Calculated properties

| crystal | case | functional | remark | result |
|---|---|---|---|---|
| a-WO3 with 4.1 OH/nm² (W native oxide model) | MoCl5 adsorbed on a full inhibitor layer of acetic acid (bound by AcOH + OH* → C2H3O2* + H2O; 3.4 per nm²), less one molecule per cell,, 1.46 nm² cell | transition-state theory on optB88-vdW//r2SCAN+rVV10 | not checked against measurements; one patch of a glass that a learned potential made; with estimated vibrations | activation energy of non-dissociative desorption at 400 °C (Arrhenius) 1.09 eV; log10 of the rate constant for non-dissociative desorption in s⁻¹ at 250 °C 7.0; log10 of the rate constant for non-dissociative desorption in s⁻¹ at 400 °C 9.4; log10 of the rate constant for non-dissociative desorption in s⁻¹ at 550 °C 10.9 |
| bare TiN(100) | Mo(CO)6 adsorbed on a full inhibitor layer of iodoethane (bound by EtI → C2H5* + I*; 1.7 per nm²), 1.78 nm² cell | transition-state theory on optB88-vdW//r2SCAN+rVV10 | not checked against measurements; its electronic state is in doubt; with estimated vibrations | activation energy of non-dissociative desorption at 250 °C (Arrhenius) 1.34 eV; log10 of the rate constant for non-dissociative desorption in s⁻¹ at 150 °C 2.9; log10 of the rate constant for non-dissociative desorption in s⁻¹ at 250 °C 6.0; log10 of the rate constant for non-dissociative desorption in s⁻¹ at 350 °C 8.0 |
| NiAl (110), bare | MoO2Cl2 adsorbed on a full inhibitor layer of aniline (bound by aniline → C6H6N* + ½ H2; 4.3 per nm²), less one molecule per cell,, 0.92 nm² cell | transition-state theory on r2SCAN+rVV10 | not checked against measurements; with estimated vibrations | activation energy of non-dissociative desorption at 400 °C (Arrhenius) 2.29 eV; log10(A_des / s⁻¹) for molecular desorption at 400 °C 18.4; log10 of the rate constant for non-dissociative desorption in s⁻¹ at 250 °C -3.7; log10 of the rate constant for non-dissociative desorption in s⁻¹ at 400 °C 1.3; log10 of the rate constant for non-dissociative desorption in s⁻¹ at 550 °C 4.4 |
| bare W(110) | H2O adsorbed on a full inhibitor layer of benzenethiol (bound by PhSH → C6H5S* + ½ H2; 2.0 per nm²), 1.48 nm² cell | transition-state theory on rev-vdW-DF2//r2SCAN+rVV10 | r2SCAN+rVV10 missed its lab check on layers' densities and losses | activation energy of non-dissociative desorption at 250 °C (Arrhenius) 0.17 eV; log10 of the rate constant for non-dissociative desorption in s⁻¹ at 150 °C 12.5; log10 of the rate constant for non-dissociative desorption in s⁻¹ at 250 °C 12.9 |
| dried a-SiO2 substrate with strained Si exposed at the surface and free OH at 1.4 groups/nm² | bis(ethylbenzene)molybdenum adsorbed, 1.45 nm² cell | transition-state theory on rev-vdW-DF2//r2SCAN+rVV10 | not checked against measurements; one patch of a glass that a learned potential made; the slab has a lower form | activation energy of non-dissociative desorption at 250 °C (Arrhenius) 0.79 eV; log10 of the rate constant for non-dissociative desorption in s⁻¹ at 150 °C 9.5; log10 of the rate constant for non-dissociative desorption in s⁻¹ at 250 °C 11.3; log10 of the rate constant for non-dissociative desorption in s⁻¹ at 350 °C 12.5 |
| amorphous HfO2 surface with an OH density of 6.7 nm⁻² | H2O adsorbed on a full inhibitor layer of HCOOH (bound by HCOOH + OH* → CHO2* + H2O; 6.7 per nm²), 1.19 nm² cell | transition-state theory on optB88-vdW//r2SCAN+rVV10 | r2SCAN+rVV10 missed its lab check on layers' densities and losses; one patch of a glass that a learned potential made | activation energy of non-dissociative desorption at 250 °C (Arrhenius) 0.57 eV; log10 of the rate constant for non-dissociative desorption in s⁻¹ at 150 °C 9.7; log10 of the rate constant for non-dissociative desorption in s⁻¹ at 250 °C 11.0; log10 of the rate constant for non-dissociative desorption in s⁻¹ at 350 °C 11.9; log10 of the rate constant for non-dissociative desorption in s⁻¹ at 450 °C 12.5 |
| bare c-TaN(100) (distorted) | tricarbonyl(2,3-dimethylbutadiene)ruthenium adsorbed, 1.54 nm² cell | transition-state theory on optB88-vdW//r2SCAN+rVV10 | not checked against measurements; a structure isn't fully relaxed; includes a rearrangement of the surface; its electronic state is in doubt; the adsorbed molecule has a nearly broken bond; the ideal slab's distortion is peculiar to this cell | activation energy of non-dissociative desorption at 250 °C (Arrhenius) 3.02 eV; log10 of the rate constant for non-dissociative desorption in s⁻¹ at 150 °C -15.1; log10 of the rate constant for non-dissociative desorption in s⁻¹ at 250 °C -8.2; log10 of the rate constant for non-dissociative desorption in s⁻¹ at 350 °C -3.5; log10 of the rate constant for non-dissociative desorption in s⁻¹ at 450 °C -0.2 |
| clean Cu(100) | tricarbonyl(trimethylenemethane)ruthenium adsorbed on a full inhibitor layer of aniline (bound by aniline → C6H6N* + ½ H2; 3.9 per nm²), 1.01 nm² cell | transition-state theory on optB88-vdW//r2SCAN+rVV10 | not checked against measurements; with estimated vibrations | activation energy of non-dissociative desorption at 250 °C (Arrhenius) 0.67 eV; log10 of the rate constant for non-dissociative desorption in s⁻¹ at 150 °C 9.6; log10 of the rate constant for non-dissociative desorption in s⁻¹ at 250 °C 11.1; log10 of the rate constant for non-dissociative desorption in s⁻¹ at 350 °C 12.1 |
| (2×2) oxygen-covered Ru(0001) surface (¼ ML in threefold hcp sites) | (cyclopentadienyl)tris(dimethylamido)hafnium adsorbed, 1.01 nm² cell | transition-state theory on r2SCAN+rVV10 | not checked against measurements; crowded by its periodic images; the adsorbed molecule has a nearly broken bond | activation energy of non-dissociative desorption at 250 °C (Arrhenius) 2.40 eV; log10(A_des / s⁻¹) for molecular desorption at 250 °C 23.8; log10 of the rate constant for non-dissociative desorption in s⁻¹ at 150 °C -4.8; log10 of the rate constant for non-dissociative desorption in s⁻¹ at 250 °C 0.7; log10 of the rate constant for non-dissociative desorption in s⁻¹ at 350 °C 4.4; log10 of the rate constant for non-dissociative desorption in s⁻¹ at 450 °C 7.0 |
| hydroxylated (-111) surface of monoclinic ZrO2, with 4.5 bridging OH groups per nm² | (2,4-dimethylpentadienyl)(ethylcyclopentadienyl)ruthenium adsorbed, 1.33 nm² cell | transition-state theory on HSE06-D3(BJ)//r2SCAN+rVV10 | not checked against measurements | activation energy of non-dissociative desorption at 250 °C (Arrhenius) 1.14 eV; log10 of the rate constant for non-dissociative desorption in s⁻¹ at 150 °C 4.6; log10 of the rate constant for non-dissociative desorption in s⁻¹ at 250 °C 7.2; log10 of the rate constant for non-dissociative desorption in s⁻¹ at 350 °C 8.9; log10 of the rate constant for non-dissociative desorption in s⁻¹ at 450 °C 10.2 |
| hydroxylated hexagonal La2O3(0001), with 10.0 OH per nm² | tricarbonyl(trimethylenemethane)ruthenium adsorbed, 1.20 nm² cell | transition-state theory on optB88-vdW//r2SCAN+rVV10 | not checked against measurements; includes a rearrangement of the surface; the slab has a lower form; the surface has many forms, and lower ones may exist | activation energy of non-dissociative desorption at 250 °C (Arrhenius) 0.69 eV; log10 of the rate constant for non-dissociative desorption in s⁻¹ at 150 °C 8.9; log10 of the rate constant for non-dissociative desorption in s⁻¹ at 250 °C 10.5; log10 of the rate constant for non-dissociative desorption in s⁻¹ at 350 °C 11.5; log10 of the rate constant for non-dissociative desorption in s⁻¹ at 450 °C 12.3 |
| bare Pt(111) | tricarbonyl(trimethylenemethane)ruthenium adsorbed on a full inhibitor layer of pyridine (bound by pyridine → C5H4N* + ½ H2; 4.2 per nm²), less one molecule per cell,, 1.67 nm² cell | transition-state theory on optB88-vdW//r2SCAN+rVV10 | not checked against measurements; it binds more strongly between the inhibitors; with estimated vibrations | activation energy of non-dissociative desorption at 250 °C (Arrhenius) 0.61 eV; log10 of the rate constant for non-dissociative desorption in s⁻¹ at 150 °C 10.3; log10 of the rate constant for non-dissociative desorption in s⁻¹ at 250 °C 11.7; log10 of the rate constant for non-dissociative desorption in s⁻¹ at 350 °C 12.6 |
| OH-terminated disordered RuO2 layer on Ru(0001) at 3.8 OH/nm², modelling native ruthenium oxide | tricarbonyl(trimethylenemethane)ruthenium adsorbed on a full inhibitor layer of pyridine (bound by pyridine → pyridine*; 1.9 per nm²), 1.57 nm² cell | transition-state theory on r2SCAN+rVV10 | not checked against measurements; one patch of a glass that a learned potential made; the reference layer relaxed to a lower form; with estimated vibrations | activation energy of non-dissociative desorption at 250 °C (Arrhenius) 0.97 eV; log10(A_des / s⁻¹) for molecular desorption at 250 °C 17.6; log10 of the rate constant for non-dissociative desorption in s⁻¹ at 150 °C 6.0; log10 of the rate constant for non-dissociative desorption in s⁻¹ at 250 °C 8.2; log10 of the rate constant for non-dissociative desorption in s⁻¹ at 350 °C 9.7 |
| clean Mo(110) | Mo(CO)6 adsorbed on a full inhibitor layer of N,N-dimethylaniline (bound by PhNMe2 → C8H10N* + ½ H2; 2.0 per nm²), less one molecule per cell,, 1.54 nm² cell | transition-state theory on rev-vdW-DF2//r2SCAN+rVV10 | not checked against measurements; the adsorbed molecule has taken so much charge that it has all but reacted; with estimated vibrations | activation energy of non-dissociative desorption at 250 °C (Arrhenius) 5.11 eV; log10 of the rate constant for non-dissociative desorption in s⁻¹ at 150 °C -40.3; log10 of the rate constant for non-dissociative desorption in s⁻¹ at 250 °C -28.7; log10 of the rate constant for non-dissociative desorption in s⁻¹ at 350 °C -20.8 |